* orthorhombic La3Ti4O12 in Amm2: r²SCAN+rVV10, from the Fermi surface ⟨ω_p⟩ 2.07 eV
* A15 Mo3Pt in Pm-3n: r²SCAN, from the Fermi surface ⟨ω_p⟩ 4.82 eV
* TiO in P-62m: r²SCAN, from the Fermi surface ⟨ω_p⟩ 1.91 eV
* orthorhombic Nb2Ga3 in Fdd2: r²SCAN, from the Fermi surface ⟨ω_p⟩ 3.54 eV
* tetragonal YAgSb2 in P4/nmm: r²SCAN, from the Fermi surface ⟨ω_p⟩ 4.49 eV
* Ti8C4N3 in C2/m: r²SCAN, from the Fermi surface ⟨ω_p⟩ 3.55 eV
* orthorhombic La2NiN in Cmcm: r²SCAN, from the Fermi surface ⟨ω_p⟩ 3.37 eV
* orthorhombic Y2PdSe in Cmcm: r²SCAN+rVV10, from the Fermi surface ⟨ω_p⟩ 3.05 eV
* SrAg4Cd in Cmmm: r²SCAN, from the Fermi surface ⟨ω_p⟩ 6.19 eV
* InSnBi in I41md: r²SCAN+rVV10, from the Fermi surface ⟨ω_p⟩ 1.68 eV
* rhombohedral Li3Sn4Se8 in R-3m: r²SCAN+rVV10, from the Fermi surface ⟨ω_p⟩ 3.16 eV
* orthorhombic Cu4Au3Al in Immm: r²SCAN, from the Fermi surface ⟨ω_p⟩ 6.43 eV